Simulation summary

With SOGGA, we obtain for TaSn₂TiSe₆S₂ (space group Pm, #6) (remark: doubtful: it includes the strain energy of another functional's geometry) an energy of mixing from TiSn2TaS8 and TiSn2TaSe8 in the P2/m structure of -6.044 meV/atom.

With LDA, we obtain for TaSn₂TiSe₃S₅ (space group Pm, #6) (remark: doubtful: it includes the strain energy of another functional's geometry) an energy of mixing from TiSn2TaS8 and TiSn2TaSe8 in the P2/m structure of 1.519 meV/atom.